Calculated properties

crystal & space group & case & functional & A_iso(¹H) [MHz] & electron–nuclear dipolar coupling A_dip of ¹H (A∥ = A_iso + 2A_dip) [MHz] & Voronoi spin population of the atom [electrons] \\
\hline
ordered Hf₀.₅Zr₀.₅O₂ & Pc & complex formed by the H interstitial and substitutional W on the Hf site, polar orthorhombic phase, Hf and Zr in alternate (001) planes, charge -1, spin 1, about C1 symmetry, nucleus: H with 1 W at 1.70 Å and 1 Zr at 2.03 Å, part of the defect, 1.7 Å from the atom with the most spin & DD-PBE0 on HSE06 geometries & -33.6 & 9.97 & 0.075 \\